Simulation summary

We ran r2SCAN meta-GGA on a neutral Cu interstitial in CsAgSnCl6 (P312) (27-atom cell) and found that its net spin magnetisation per cell is 1 Bohr magnetons and its largest local magnetic moment (spin contribution) is 0.268 Bohr magnetons.
When a Mo-on-Sn substitution (MoSn) in alpha-PbO2-type SnO2 (Pbcn) (1 in every 8 substituted) is calculated with BEEF-vdW, the net spin magnetisation per cell is 1.926 Bohr magnetons and the largest local magnetic moment (spin contribution) is 1.529 Bohr magnetons.
When a neutral Rb interstitial in cubic RbNiF3 (Pm-3m) (30-atom cell) is calculated with LDA+U (remark: doubtful), the net spin magnetisation per cell is 0.000 Bohr magnetons and the largest local magnetic moment (spin contribution) is 1.695 Bohr magnetons.
When Cr substituting for Al in AlB2 (P6/mmm) (12.5% Cr) is calculated with optPBE-vdW (remark: doubtful), the net spin magnetisation per cell is 1.325 Bohr magnetons and the largest local magnetic moment (spin contribution) is 1.212 Bohr magnetons.
We ran r2SCAN+rVV10 on a Fe-on-Cr substitution (FeCr) in Cr-Au-In compound CrAu6In (P4/mmm) (1 in every 4 substituted) (remark: not the ground state) and found that its net spin magnetisation per cell is 15.87 Bohr magnetons and its largest local magnetic moment (spin contribution) is 3.978 Bohr magnetons.
When a P-on-S substitution (PS) (site 1 of 7) in Hf3ZrS7Se (P3m1) (1 in every 28 substituted) is calculated with rVV10 (remark: doubtful), the net spin magnetisation per cell is 0.099 Bohr magnetons and the largest local magnetic moment (spin contribution) is 0.023 Bohr magnetons.
When a Mg-on-Fe substitution (MgFe) in rubidium iron oxide (Rb3FeO3) (C2/m) (1 in every 6 substituted) is calculated with r2SCAN+rVV10, the net spin magnetisation per cell is 4 Bohr magnetons and the largest local magnetic moment (spin contribution) is 3.685 Bohr magnetons.
We ran DFT-LDA on a Ge-on-B substitution (GeB) (site 2 of 2) in Ba5B4O10F2 (C2/c) (1 in every 8 substituted) and found that its net spin magnetisation per cell is 1 Bohr magnetons and its largest local magnetic moment (spin contribution) is 0.256 Bohr magnetons.
We ran SCAN0 on an As-on-Sn substitution (AsSn) in strontium tin oxide (Sr2SnO4) (P4_2/ncm) (1 in every 4 substituted) (remark: doubtful) and found that its net spin magnetisation per cell is 0.500 Bohr magnetons and its largest local magnetic moment (spin contribution) is 0.149 Bohr magnetons.
We ran MVS on a Sb-on-S substitution (SbS) in K2WO3S (P-1) (1 in every 4 substituted) and found that its net spin magnetisation per cell is 1.008 Bohr magnetons and its largest local magnetic moment (spin contribution) is 0.331 Bohr magnetons.
When Se substituting for Cl (site 1 of 2) in Cs2NbOCl5 (I4mm) (1 in 20) is calculated with r2SCAN meta-GGA, the net spin magnetisation per cell is 1 Bohr magnetons and the largest local magnetic moment (spin contribution) is 0.661 Bohr magnetons.
When a Pt-on-Al substitution (PtAl) in 2H-AgAlO2 (doped with 12.5% platinum) is calculated with TASK (remark: doubtful: the moment doesn't fit the electron count, so bands are partly filled on this k-mesh), the net spin magnetisation per cell is 0.580 Bohr magnetons and the largest local magnetic moment (spin contribution) is 0.299 Bohr magnetons.
When a neutral native Br interstitial (Br_i) in cesium strontium manganese bromide (Cs2SrMnBr6) (P-3m1) (30-atom simulation cell) is calculated with r2SCAN+rVV10, the net spin magnetisation per cell is 14 Bohr magnetons and the largest local magnetic moment (spin contribution) is 4.559 Bohr magnetons.
When a neutral native P interstitial (P_i) in In3AlP2Sb2 (Cmm2) (32-atom simulation cell) is calculated with DFT (PBEsol), the net spin magnetisation per cell is 0.941 Bohr magnetons and the largest local magnetic moment (spin contribution) is 0.150 Bohr magnetons.
We ran r2SCAN+D3(BJ) on a Sn-on-Sb substitution (SnSb) (site 2 of 5) in In2Ga4PSb5 (P3m1) (doped with 5% tin) (remark: doubtful) and found that its net spin magnetisation per cell is 0.406 Bohr magnetons and its largest local magnetic moment (spin contribution) is 0.024 Bohr magnetons.
When a neutral Lu vacancy in Lu2AlNbO7 (Cm) (33-atom cell) is calculated with DFT (PBEsol) (remark: doubtful: two programs disagree under PBEsol), the net spin magnetisation per cell is 3 Bohr magnetons.
We ran SOGGA on As substituting for Ge in La2Co2GeSi (P4mm) (1 in 4) and found that its net spin magnetisation per cell is 3.226 Bohr magnetons and its largest local magnetic moment (spin contribution) is 0.511 Bohr magnetons.
We ran PBEsol+SOC on Cu substituting for Zn (site 3 of 3) in Zn3Mo2O9 (P21/m) (1 in 6) and found that its net spin magnetisation per cell is 0.997 Bohr magnetons, its largest local magnetic moment (spin contribution) is 0.600 Bohr magnetons and its largest orbital moment magnitude on any atom is 0.068 Bohr magnetons.
We ran MS1 on a neutral vacancy on the Sb sublattice (VSb) (site 1 of 3) in In2Al2PSb3 (Pm) (32-atom simulation cell) (remark: doubtful) and found that its net spin magnetisation per cell is 0.259 Bohr magnetons and its largest local magnetic moment (spin contribution) is 0.024 Bohr magnetons.
When a neutral Ca antisite on the Pu site (CaPu) in calcium plutonium oxide (CaPuO4) (R-3m) (24-atom simulation cell) is calculated with OFR2, the net spin magnetisation per cell is 2.995 Bohr magnetons and the largest local magnetic moment (spin contribution) is 1.173 Bohr magnetons.
When a Te-on-I substitution (TeI) in thorium lead iodide (ThPbI6) (P-31c) (1 in every 24 substituted) is calculated with N12, the net spin magnetisation per cell is 1 Bohr magnetons and the largest local magnetic moment (spin contribution) is 0.340 Bohr magnetons.
We ran r2SCAN meta-GGA on a Hg-on-Ga substitution (HgGa) (site 1 of 2) in indium gallium aluminum phosphide (In3Ga2Al3P8) (Cm) (1 in every 4 substituted) (remark: doubtful: the moment doesn't fit the electron count, so bands are partly filled on this k-mesh) and found that its net spin magnetisation per cell is 0.529 Bohr magnetons and its largest local magnetic moment (spin contribution) is 0.135 Bohr magnetons.
We ran DFT (PBEsol) on a neutral H interstitial in Y2MnNiO6 (C2/m) (40-atom cell) and found that its net spin magnetisation per cell is 21 Bohr magnetons and its largest local magnetic moment (spin contribution) is 2.641 Bohr magnetons.
When a neutral vacancy on the Rb sublattice (VRb) in rubidium sodium zinc sulfide (RbNaZnS2) (C2/c) (30-atom simulation cell) is calculated with r2SCAN meta-GGA (remark: doubtful: the moment doesn't fit the electron count, so bands are partly filled on this k-mesh), the net spin magnetisation per cell is 0.820 Bohr magnetons and the largest local magnetic moment (spin contribution) is 0.064 Bohr magnetons.